Calculated properties

Ba3SrN4I2 in P1
functional: r²SCAN
D(E) averaged from about 0.2 eV below to about 0.2 eV above EF: 0.456 states/eV per atom

RbKLi₂Se₂ (rubidium potassium lithium selenide) in P4mm
functional: DD-r2SCANH
calculated minimum direct band gap: 4.393 eV